First-principles data

r²SCAN+rVV10 run on potassium calcium tin selenide K2CaSnSe4 in I-42m, tetragonal finished: net spin moment = 0.0 Bohr magnetons per atom
r²SCAN run on IrPd2Al2Pb intermetallic in I4/mmm, tetragonal finished: net spin moment = 0.0 Bohr magnetons per atom